First-principles data

PBE+U run on tetragonal Rh4EuB4 (P42/nmc) finished: maximum local spin moment = 6.640 Bohr magnetons
DFT (PBE) run on trigonal Mg3Cd3SSe5 (P3m1) finished: orientationally averaged effective hole mass (harmonic average) = 0.419 m_0, shear modulus (VRH average) = 15.52 GPa, polycrystalline Young's modulus (Hill) = 41.87 GPa, C11 = 68.15 GPa, C12 = 38.06 GPa